First-principles data

Within r2SCAN meta-GGA, FeRu₂Al₃ [P4/mmm, #123] is found to have a net spin moment of 0.00 μB/atom.
Within r2SCAN meta-GGA, Ca₃PdN [Pmma, #51] is found to have an enthalpy of formation of -0.69 eV/atom.
Within r2SCAN meta-GGA, Zr₂Rh₅Pt [Pbam, #55] is found to have a hyperbolic spectral bandwidth Δ(ħω) of 0.00 eV and a mean imaginary part of the interband dielectric function from 800 to 2500 nm of 37.
Within r²SCAN+rVV10, La₄BiSbS₂ [P2/m, #10] is found to have an unscreened Drude plasma energy of 3.26 eV, a lowest of the three principal unscreened plasma energies of 3.17 eV, a lowest plasmon frequency of 10.98 eV, a solar-weighted absorptance of an optically thick sample of 64 %, a luminous transmittance of a 10 nm thick film of 49 % and a hyperbolic spectral bandwidth Δ(ħω) of 0.00 eV.
Within r2SCAN meta-GGA, BaPdZn₂ [R3̄m, #166] is found to have a ρλ along the worst axis of 34.0 ×10⁻¹⁶ Ω m².
Nb5Mo4Au [P4/mmm] was studied in r2SCAN meta-GGA (remark: metallic, and in good metals electrons carry most of the heat), where its Pugh's ductility index (B/G) equals 3.48, its longitudinal sound velocity v_L equals 5.36 km s⁻¹, its transverse wave speed c_T equals 2.44 km s⁻¹, its average sound speed v_avg equals 2.75 km s⁻¹, its Debye temperature equals 319 K and its lower limit of lattice thermal conductivity equals 0.86 W/mK.
Cd2Mn3O8 [C2/m] was studied in r²SCAN+U, where its Cd 4d orbital occupancy per atom equals 9.9, its DOS-weighted average of E − E_VBM over occupied Cd 4d states equals -6.59 eV, its Mn 3d orbital occupancy per atom equals 4.8, its DOS-weighted average of E − E_VBM over occupied Mn 3d states equals -4.06 eV, its O 2p orbital occupancy per atom equals 5.0 and its DOS-weighted average of E − E_VBM over occupied O 2p states equals -3.02 eV.
Within r2SCAN meta-GGA, L21 Pd₂ZrAl is found to have an unscreened Drude plasma energy of 4.64 eV, a lowest plasmon frequency of 14.95 eV, a solar-weighted absorptance of an optically thick sample of 46 %, a luminous transmittance of a 10 nm thick film of 38 % and a mean imaginary part of the interband dielectric function from 800 to 2500 nm of 30.